| Crystal | Symmetry | Case | Functional | Remark | ΔE_f [eV] |
|---|---|---|---|---|---|
| tetragonal In3GaSb4 | P-4m2, no. 115 | Sb_i^{×}, 32-atom supercell, elemental reference states | DFT-r2SCAN | doubtful | 2.8 |
| MoRh7 | Fm-3m | neutral Rh vacancy (next to 2 Mo and 10 Rh), 32-atom cell, Mo-rich | BEEF-vdW | doubtful: it includes the strain energy of another functional's geometry | 1.7 |
| tetragonal FeNi14Si | P4/mmm, no. 123 | V_Ni^{×} (site 1 of 5), 32-atom supercell, elemental reference states | DFT-PBEsol | - | 1.6 |
| monoclinic Al6N2P3As | Cm, no. 8 | P_N^{×} (site 2 of 2), 36-atom supercell, elemental reference states | DFT-r2SCAN | - | 1.2 |